DFT results

Task: estimate the PET-OMat-S (machine-learned potential) result for CrFe4Pt (space group F-43m).
Answer: formation energy -0.04 eV atom⁻¹

Task: estimate the DFT (LDA) result for Cd4Se2STe (space group Pm).
Answer: theoretical band-gap energy 0.17 eV